First-principles data

* GaSb/In0.6875Al0.25Ga0.0625P0.375Sb0.625 on InAs(110): HSE06 with spin–orbit coupling conduction band offset Ec(second layer) − Ec(first layer) -0.119 eV, calculated band gap of the second layer 0.828 eV
* Al₀.₅₆₂₅Ga₀.₄₃₇₅As₀.₃₁₂₅Sb₀.₆₈₇₅/GaSb interface, pseudomorphic on GaSb(001): HSE06 with spin–orbit coupling conduction band offset Ec(second layer) − Ec(first layer) -0.254 eV
* GaP₀.₃₁₂₅As₀.₆₈₇₅/GaSb₀.₅P₀.₅ interface, pseudomorphic on GaAs(001): HSE06 with spin–orbit coupling (remark: the electron barrier from the first layer into the second and hole barrier from the first layer into the second missed their lab checks) conduction band offset Ec(second layer) − Ec(first layer) 0.118 eV
* AlAs/In₀.₃₇₅Al₀.₄₃₇₅Ga₀.₁₈₇₅P interface, pseudomorphic on GaAs(001): HSE06 with spin–orbit coupling conduction band offset Ec(second layer) − Ec(first layer) 0.063 eV
* MgS/Al₀.₅In₀.₅P interface, pseudomorphic on GaAs(110): HSE06 with spin–orbit coupling (remark: this method failed a lab check: barrier for electrons) conduction band offset Ec(second layer) − Ec(first layer) -0.295 eV
* AlAs/GaSb₀.₃₁₂₅P₀.₆₈₇₅ interface, pseudomorphic on GaAs(001): HSE06 with spin–orbit coupling (remark: the electron barrier from the first layer into the second and hole barrier from the first layer into the second missed their lab checks) conduction band offset Ec(second layer) − Ec(first layer) 0.279 eV
* In₀.₄₃₇₅Ga₀.₅₆₂₅As₀.₃₁₂₅Sb₀.₆₈₇₅/Al₀.₄₃₇₅In₀.₅₆₂₅Sb interface, pseudomorphic on InAs₀.₅₆₂₅Sb₀.₄₃₇₅(001): HSE06 with spin–orbit coupling (remark: a layer has next to no gap) conduction band offset Ec(second layer) − Ec(first layer) 0.766 eV, calculated band gap of the first layer 0.026 eV
* GaAs/Al₀.₈₇₅Ga₀.₁₂₅P₀.₇₅Sb₀.₂₅ interface, pseudomorphic on GaAs(001): HSE06 with spin–orbit coupling (remark: the electron barrier from the first layer into the second and hole barrier from the first layer into the second missed their lab checks) conduction band offset Ec(second layer) − Ec(first layer) -0.041 eV
* In₀.₁₂₅Al₀.₄₃₇₅Ga₀.₄₃₇₅N/Al₀.₇₅In₀.₂₅N interface, pseudomorphic on GaN(10−10): HSE06 with spin–orbit coupling conduction band offset Ec(second layer) − Ec(first layer) -0.098 eV, calculated band gap of the second layer 3.526 eV
* Al₀.₅₆₂₅In₀.₄₃₇₅P/Al₀.₈₇₅In₀.₁₂₅P interface, pseudomorphic on GaAs(001): HSE06 with spin–orbit coupling conduction band offset Ec(second layer) − Ec(first layer) -0.321 eV
* Ge/Si0.5Ge0.40625Sn0.09375 on Ge(001): HSE06 with spin–orbit coupling (remark: the electron barrier from the first layer into the second missed its lab check) conduction band offset Ec(second layer) − Ec(first layer) -0.140 eV